{"compound": "rearranged form of amorphous Al2O3 with F", "system": "one impact of a neutral 25 eV Ar atom, incident along the normal, aimed at a point 0.1 Å from the highest Al atom, on a line that passes 0.84 Å from F 1.3 Å above the top and 0.10 Å from Al at the top, slab at 0 K, depths below the host's highest atom, negative above it", "method": "r2SCAN molecular dynamics", "remark": "one trajectory, not a mean; a learned potential made the glass", "kinetic energy of the substrate at t = 1.2 fs [eV]": 0.00, "kinetic energy of the substrate at t = 7.1 fs [eV]": 0.00, "kinetic energy of the substrate at t = 13 fs [eV]": 0.06, "kinetic energy of the substrate at t = 20.4 fs [eV]": 3.47, "kinetic energy of the substrate at t = 29.5 fs [eV]": 12.71, "kinetic energy of the substrate at t = 41.2 fs [eV]": 13.70}
{"compound": "clean Ru(0001)", "system": "one impact of a neutral 35 eV Ar atom, target at 0 K, bombarded at normal incidence, line of incidence 0.77 Å from Ru in the surface plane and 1.30 Å from Ru 2.0 Å beneath it, depth zero at the highest host atom, negative on the vacuum side", "method": "r2SCAN molecular dynamics", "remark": "one trajectory, not a mean", "kinetic energy of the substrate at t = 129.3 fs [eV]": 5.20}
{"compound": "Si(100)-2×1 fully covered by H-Si-Si-H dimers", "system": "one impact of a neutral 50 eV Ar atom, 75° from the surface normal, b = 1.61 Å from H (1.4 Å above the top) and b = 0.75 Å from H (1.4 Å above the top), T_slab = 0 K, depth below the uppermost host atom, negative above", "method": "r2SCAN molecular dynamics", "remark": "one trajectory, not a mean", "kinetic energy of the substrate at t = 175.3 fs [eV]": 4.46, "kinetic energy of the substrate at t = 216 fs [eV]": 5.65, "kinetic energy of the substrate at t = 337.3 fs [eV]": 3.19}
{"compound": "pristine amorphous InGaZnO₄ surface", "system": "one impact of a neutral 15 eV Ar atom, normal incidence, aimed at a point 0.1 Å from the middle of the widest gap between the top atoms, trajectory passing 1.13 Å from O 1.8 Å below the top and 1.83 Å from Zn 2.4 Å below the top, slab at 0 K, depth measured down from the host's highest atom, negative above it", "method": "r2SCAN molecular dynamics", "remark": "the total energy wasn't well conserved; one trajectory, not a mean; a learned potential made the glass", "kinetic energy of the substrate at t = 58 fs [eV]": 3.26, "kinetic energy of the substrate at t = 87.4 fs [eV]": 4.63, "kinetic energy of the substrate at t = 165.4 fs [eV]": 4.51, "kinetic energy of the substrate at t = 228.4 fs [eV]": 4.45, "kinetic energy of the substrate at t = 270.4 fs [eV]": 3.98, "kinetic energy of the substrate at t = 312.4 fs [eV]": 4.35}
{"compound": "non-crystalline SiO₂ with F, in reconstructed form", "system": "one impact of a neutral 25 eV Xe atom, normal incidence, aimed 0.1 Å from the highest Si atom, on a line passing 0.89 Å from an F 0.8 Å above the top and 0.10 Å from an Si 0.4 Å below the top, slab at 0 K, depths below the host's highest atom, negative above it", "method": "r2SCAN molecular dynamics", "remark": "the total energy wasn't well conserved; one trajectory, not a mean; a learned potential made the glass", "kinetic energy of the substrate at t = 554.2 fs [eV]": 4.25}
{"compound": "adsorbate-free TiN(100)", "system": "one impact of a neutral 50 eV Ar atom, incident at 75° from the normal, on a line that passes 1.24 Å from N at the top and 1.97 Å from Ti 0.2 Å below the top, slab at 0 K, depths below the host's highest atom, negative above it", "method": "r2SCAN molecular dynamics", "remark": "one trajectory, not a mean", "kinetic energy of the substrate at t = 25.9 fs [eV]": 0.00, "kinetic energy of the substrate at t = 30.1 fs [eV]": 0.00, "kinetic energy of the substrate at t = 59.6 fs [eV]": 0.49, "kinetic energy of the substrate at t = 70 fs [eV]": 1.12, "kinetic energy of the substrate at t = 86 fs [eV]": 1.99, "kinetic energy of the substrate at t = 121.9 fs [eV]": 2.53}
{"compound": "rearranged form of amorphous Si3N4 with F and NH", "system": "one impact of a neutral 25 eV Ne atom, incident along the normal, aimed at a point 0.1 Å from the highest Si atom, on a line that passes 0.69 Å from F 0.6 Å above the top and 0.10 Å from Si 0.8 Å below the top, slab at 0 K, depths below the host's highest atom, negative above it", "method": "r2SCAN molecular dynamics", "remark": "one trajectory, not a mean; a learned potential made the glass", "kinetic energy of the substrate at t = 249.1 fs [eV]": 7.26}
{"compound": "clean (1̄11) surface of monoclinic HfO₂", "system": "one impact of a neutral 25 eV Ar atom, impact at θ_i = 30°, aimed 1.97 Å off O lying 1.0 Å below the top and 0.48 Å off Hf lying 1.5 Å below the top, slab held at 0 K, depths counted downward from the highest host atom, negative above it", "method": "r2SCAN molecular dynamics", "remark": "one trajectory, not a mean", "kinetic energy of the substrate at t = 1.2 fs [eV]": 0.00, "kinetic energy of the substrate at t = 7.1 fs [eV]": 0.00, "kinetic energy of the substrate at t = 13 fs [eV]": 0.00, "kinetic energy of the substrate at t = 18.9 fs [eV]": 0.00, "kinetic energy of the substrate at t = 24.9 fs [eV]": 0.05, "kinetic energy of the substrate at t = 30.9 fs [eV]": 0.34}